First-principles data

Compound & Symmetry & Functional & Result \\
\hline
pyrite-type CoPS & - & r2SCAN & shortest P–S bond length 2.15 Å; shortest Co–P bond length 2.25 Å \\
TlCuCdS$_2$ & P2/c & r2SCAN+rVV10 & hole effective mass along a direction 15° from [10$\bar{1}$] 0.72 m0; effective mass of holes in the b direction 1.4 m0; hole effective mass along a direction 16° from [101] 2.6 m0 \\
Ca$_3$SbP & Pmma & r2SCAN+rVV10 & Bader volume averaged over Ca sites 15.7 Å^3; Bader volume averaged over Sb sites 55.5 Å^3; Bader volume averaged over P sites 43.9 Å^3 \\
Ba$_3$Ga$_4$Si$_2$ & C2/m & r2SCAN & formation energy per atom -0.58 eV atom⁻¹ \\